Calculated properties

## ZrSn2O6 [P4_2/mnm, tetragonal]
r²SCAN results
ΔE_f: -2.45 eV atom⁻¹

## Sn5Te6 [R-3m]
HSE06+D3 results
ΔE_f: -0.28 eV atom⁻¹

## Sc2Mg2Ti [I4/mmm]
r²SCAN results
ΔE_f: -0.02 eV atom⁻¹

## chalcopyrite MgSnAs2 [I-42d, tetragonal]
HSEsol results
ΔE_f: -0.38 eV atom⁻¹

## BiSc3Te2 [R-3m, rhombohedral]
r²SCAN+rVV10 results
ΔE_f: -1.20 eV atom⁻¹

## Ga4GeSb2Te [I-42m, tetragonal]
HSE06+D3 results
ΔE_f: -0.19 eV atom⁻¹

## Cs2Se [Pnma]
HSE06+D3 results
ΔE_f: -1.29 eV atom⁻¹

## Li3YAs2 [P-3m1, trigonal]
r²SCAN results
ΔE_f: -1.16 eV atom⁻¹